DFT results

According to HSE06, Ca on Al's site next to Zn on Al's site in wurtzite AlN (P63mc) (charge 0, spin 1, about C1 symmetry, nucleus: Al with 4 N at 1.86 to 1.90 Å, 1.9 Å from the atom with the most spin, the lower in isotropic coupling's size of 2 such) (remark: the isotropic part lacks core polarization) has a smallest-magnitude principal component of A(²⁷Al) of -12.4 MHz, an intermediate-magnitude principal value of the ²⁷Al hyperfine tensor of -13.7 MHz and an aluminum-27 A-tensor principal value with the largest magnitude of -14.0 MHz.